Computed values

CeSbTe [P4/nmm], (101) surface plane, 7.8-Å-thick slab by r2SCAN meta-GGA => work function φ 4.70 eV